Calculated properties

1. polar orthorhombic (Pca21) Hf0.5Zr0.5O2 with Ca on 3.12% of the cation sites, compensating vacancies on 1.56% of the O sites and uncompensated vacancies on 1.56% of the O sites, stress-free, one quasi-random Zr16Hf15CaO62 cell, uniform polarization reversal through the tetragonal structure: r2SCAN+rVV10 volume per cation at the transition state 33.68 Å^3, computed electronic band gap (at the transition state) 1.63 eV
2. antipolar Pbca-HfO2 with 6.25% of the host cations replaced by aluminum and 1.56% of the oxygen sites left vacant to compensate, ε_xx = ε_yy = -2% referred to the polar phase's (111) plane, this phase's own lowest-energy orientation, one SQS realization, Hf30Al2O63: r2SCAN+rVV10 cell volume divided by the number of cation sites 31.76 Å^3, σ_∥ (mean in-plane stress, tensile positive) -8.0 GPa
3. zinc blende AlN with Y on 41.7% of the cation sites, stress-free, one quasi-random Al28Y20N48 cell: r2SCAN+rVV10 cell volume divided by the number of cation sites 26.22 Å^3
4. polar Pca2₁ ZrO2 with cation-site fractions of 6.25% Ba and 6.25% W, no applied stress, one SQS realization with cell contents Zr28Ba2W2O64: r2SCAN+rVV10 cell volume divided by the number of cation sites 35.09 Å^3, average polar anion displacement relative to the fluorite structure 0.244 Å